With DFT-r2SCAN, we obtain for interstitial F at the coincidence interface of Al-terminated θ-CuAl2(001) with O-terminated α-quartz SiO2(0001) (most stable site, one solute atom per 1.08 nm², matched at 3:5 surface cells, rotated by 15°, SiO2 strained by 3.5% and -0.4%) (remark: an idealized interface, with no sites tried inside the SiO2; the partner has distorted) a distance between the fluorine solute and its closest aluminum neighbor of 1.81 Å and a F solute Voronoi volume of 16.8 Å³.
With DFT-r2SCAN, we obtain for the interfacial fluorine interstitial in coincidence-matched Al3Sc(111)/Ru(0001) (ground-state site, 1 solute atom / 0.87 nm², 3:13 surface-cell match, in-plane rotation 16.1°, strain in Ru 2.7% and 2.7%) (remark: an idealized interface, with no sites tried inside the Ru) a distance between the fluorine solute and its closest aluminum neighbor of 1.92 Å, a distance between the fluorine solute and its closest scandium neighbor of 2.17 Å and a F solute Voronoi volume of 12.0 Å³.